MACE-MPA-0 (machine-learned potential) run on Al3B2P3Sb2 in R3m (remark: without LO-TO splitting) finished: highest-frequency Γ mode without LO–TO splitting = 552 cm^-1
DFT-r2SCAN run on CuGaMg4 in I422, biaxial ε∥ = +1.5%, (100) plane (remark: without LO-TO splitting) finished: highest-frequency Γ mode without LO–TO splitting = 274 cm^-1
DFT-PBEsol run on Co3Ga4Mn in P4/mmm, uniaxially strained by +3% along [001] (remark: without LO-TO splitting) finished: highest-frequency Γ mode without LO–TO splitting = 257 cm^-1
DFT-PBEsol run on Al4SiC4 in P63mc (remark: without LO-TO splitting) finished: highest-frequency Γ mode without LO–TO splitting = 888 cm^-1
rVV10 run on WSnSSe3 in Pmn21 (remark: without LO-TO splitting) finished: highest-frequency Γ mode without LO–TO splitting = 327 cm^-1
DFT-PBEsol run on IrN2 in P21/c, uniaxially strained by -0.75% along [100] (remark: without LO-TO splitting) finished: highest-frequency Γ mode without LO–TO splitting = 892 cm^-1
PET-OMAD-S (machine-learned potential) run on B2 AlNi in Pm-3m (remark: without LO-TO splitting) finished: highest-frequency Γ mode without LO–TO splitting = 297 cm^-1
DFT-PBEsol run on BiO3Y in R-3, under 2 GPa (remark: without LO-TO splitting) finished: highest-frequency Γ mode without LO–TO splitting = 554 cm^-1
DFT (LDA) run on F2NaSe2 in C2/m (remark: without LO-TO splitting) finished: highest-frequency Γ mode without LO–TO splitting = 411 cm^-1
SevenNet-l3i5 (machine-learned potential) run on NbTaV in Imma, applied [100]–[001] shear of +4.5% (remark: without LO-TO splitting) finished: highest-frequency Γ mode without LO–TO splitting = 288 cm^-1
DFT-r2SCAN run on AgCd2InS4 in Cm (remark: without LO-TO splitting) finished: highest-frequency Γ mode without LO–TO splitting = 324 cm^-1
DFT-PBEsol run on ordered Zn1.5Hg0.5WO4 in P1, uniaxially strained by -1.2% along [001] (remark: without LO-TO splitting) finished: highest-frequency Γ mode without LO–TO splitting = 898 cm^-1
DFT-PBEsol run on ordered GaAs0.6Sb0.4 in I-4m2 (remark: without LO-TO splitting) finished: highest-frequency Γ mode without LO–TO splitting = 255 cm^-1
DFT-PBEsol run on Hf2GaSb3 in P-4m2, at 6 GPa (remark: without LO-TO splitting) finished: highest-frequency Γ mode without LO–TO splitting = 223 cm^-1
rVV10 run on HfSnS2Te2 in P3m1, +2% uniaxial strain along [11-20] (remark: without LO-TO splitting) finished: highest-frequency Γ mode without LO–TO splitting = 272 cm^-1
MACE-MPA-0 (machine-learned potential) run on NiRuY2Zn in Imm2, +2% biaxial strain in (001), no Poisson relaxation (remark: without LO-TO splitting) finished: highest-frequency Γ mode without LO–TO splitting = 173 cm^-1
DFT-r2SCAN run on Al2As2GaSb in I-4m2 (remark: without LO-TO splitting) finished: highest-frequency Γ mode without LO–TO splitting = 374 cm^-1
DFT-PBEsol run on LaCuSnS3 in P21/m (remark: without LO-TO splitting) finished: highest-frequency Γ mode without LO–TO splitting = 289 cm^-1
PET-OMat-S (machine-learned potential) run on NiV5 in P2/m, biaxial ε∥ = +0.5%, (001) plane (remark: without LO-TO splitting) finished: highest-frequency Γ mode without LO–TO splitting = 288 cm^-1
DFT-r2SCAN run on Ag2Au3Cu in C2/m, uniaxially strained by +3% along [010] (remark: without LO-TO splitting) finished: highest-frequency Γ mode without LO–TO splitting = 169 cm^-1
PET-MAD-S 1.6 (machine-learned potential) run on Ba2LaNbO6 in C2/m, -1% uniaxial strain along [100] (remark: without LO-TO splitting) finished: highest-frequency Γ mode without LO–TO splitting = 749 cm^-1
rVV10 run on GePbS6Se2Zr2 in Cm, +1% biaxial strain in (100), no Poisson relaxation (remark: without LO-TO splitting) finished: highest-frequency Γ mode without LO–TO splitting = 494 cm^-1
DFT-HSE06 run on CoPtSi4 in R-3m (remark: without LO-TO splitting) finished: highest-frequency Γ mode without LO–TO splitting = 383 cm^-1
DFT-r2SCAN run on ordered In0.25Ga0.5Al0.25As in Pmm2, biaxial ε∥ = -0.8%, (001) plane (remark: without LO-TO splitting) finished: highest-frequency Γ mode without LO–TO splitting = 378 cm^-1